rhombohedral LaYO2 (R-3m, #166)
functional: r2SCANh
volume: 20.8 A^3/atom

rhombohedral ordered Sn0.4Ge0.6Se0.4Te0.6 (R3m, #160)
functional: PET-OMat-S (machine-learned potential)
GH: 16.49 GPa
VRH Young's modulus: 41.90 GPa
elastic stiffness c11: 67.29 GPa
elastic stiffness c12: 19.65 GPa
elastic stiffness c13: 19.67 GPa
elastic stiffness c33: 34.68 GPa

rhombohedral Mg2AsH (R-3m, #166)
functional: HSE06
calculated lowest direct bandgap: 2.990 eV

MnFe2Co3 (P4/mmm), +1.2% biaxial strain in the (110) plane
functional: r2SCAN+rVV10
magnetic moment per atom: 2.34 μB/atom